Ti2PdNi3Al2 [No. 115], shear strain of +4.5% between the [001] and [100] directions by hybrid DFT (HSE06) -> density of states within about 0.2 eV of the Fermi energy 0.499 states/eV per atom, E(ε) − E(0) 4.222 meV per atom, shear stress σs 3.168 GPa